## amorphous InGaZnO4 (a-InGaZnO4), O atom (bonded to 2 In, 1 Ga and 1 Zn; 3.19 Å from the defect) at an O vacancy holding one H (charge +1; as H on metal; the missing O was bonded to 3 In and 1 Ga; nearest metals In at 2.1 Å, In at 2.2 Å, Ga at 2.3 Å, In at 2.3 Å and Ga at 3.3 Å)
HSE06 on r2SCAN geometries results
remark: such values missed their lab check; a learned potential made the glass
quadrupole coupling C_Q of ¹⁷O: -1.75 MHz